DFT results

With r2SCAN+rVV10, we obtain for tetragonal (P42/nmc) Hf0.25Zr0.75O2:Sr with Sr at a cation-site fraction of 6.25% and compensating V_O at an O-site fraction of 3.12% (stress-free, one quasi-random Zr23Hf7Sr2O62 cell) (remark: the tetragonal cell is distorted, and is tetragonal only on average; nearer to cubic than to tetragonal) an effective coordination number (ECN) of Sr of 8.1, a d_mean(Sr), bond length of 2.530 Å, an effective coordination number (ECN) of Zr of 6.8, a d_mean(Zr), bond length of 2.154 Å, an effective coordination number (ECN) of Hf of 6.5 and a d_mean(Hf), bond length of 2.127 Å.
Calculations on the antipolar Pbca phase of Hf0.5Zr0.5O2 with Sr substituted on 3.12% of the cation sites and 1.56% of the O sites vacant for charge compensation (clamped to the polar phase's (111) plane at +1% biaxial strain, in its own lowest orientation, one quasi-random Zr16Hf15SrO63 cell) with r2SCAN+rVV10 yield an effective coordination number (ECN) of Sr of 6.5, a d_mean(Sr), bond length of 2.475 Å, an effective coordination number (ECN) of Hf of 6.7, a d_mean(Hf), bond length of 2.135 Å, an effective coordination number (ECN) of Zr of 6.7 and a d_mean(Zr), bond length of 2.154 Å.
With r2SCAN+rVV10, we obtain for antipolar orthorhombic (Pbca) HfO2 where Sr occupies 3.12% of the cation sites and the O sublattice has 1.56% compensating and 3.12% uncompensated vacancies (stress-free, one quasi-random Hf31SrO61 cell) an effective coordination number (ECN) of Sr of 6.3, a d_mean(Sr), bond length of 2.449 Å, an effective coordination number (ECN) of Hf of 6.5, a d_mean(Hf), bond length of 2.126 Å, an effective coordination number (ECN) of O of 3.4 and a d_mean(O), bond length of 2.127 Å.